DFT results

Compound	Space group	Case	Method	Remark	Formation energy [eV]
monoclinic Zr2Co3Si5	C2/c	neutral Si-on-Co antisite defect (SiCo) (5-fold site), 40-atom supercell, referenced to the pure elements	HSE06	doubtful: it includes the strain energy of another functional's geometry	2.74
tetragonal Nb2AlSb3	P-4m2	neutral Sb interstitial (Sb_i), 24-atom supercell, referenced to the pure elements	r²SCAN+SOC	doubtful: it includes the strain energy of another functional's geometry	6.27